r2SCAN run on MgVAsO6 [Cm], +1.5% uniaxial deformation along [001] finished: strain-induced change in total energy = 0.767 meV/atom, uniaxial tensile stress (negative in compression) = 1.566 GPa